Crystal; Space group; Case; Theory; Remark; Result
ordered Sn0.25Si0.25Ge0.5; No. 115; -; PBEsol; -; formation energy per atom 0.06 eV/atom
MgGd4Rh; No. 216; -; PBE+U; -; cell volume per atom 28.2 Å³/atom
ZrSnO4; No. 65; -; GW (G0W0 from PBE); -; calculated band gap Eg 3.42 eV
zinc aluminum sulfide; -; two-dimensional crystal; PBEsol; -; E_vac − E_CBM 3.60 eV
TiZrC2; P4/nmm; on the lattice of HfZrC2; PBEsol; -; "average distance from each atom to its closest neighbor 2.221 Å; average Ti-site bond length (6 nearest neighbors) 2.286 Å"
GaAlBAs3; No. 156; (0001)-plane biaxial strain: -0.8%; GW (G0W0 from PBE); -; calculated smallest direct gap 0.809 eV
CrMn2GaN; No. 123; (001)-plane biaxial strain: -3%; PBE; -; "near-Fermi-level density of states (DOS, window half-width ≈ 0.2 eV) 0.738 states/eV per atom; spin polarization ratio near the Fermi energy -12.36 %; max. atomic spin moment ms 1.780 Bohr magnetons"
AuPO2; No. 166; constrained to the AuAsO2 lattice; PBEsol; doubtful; near-Fermi-level density of states (DOS, window half-width ≈ 0.2 eV) 0.098 states/eV per atom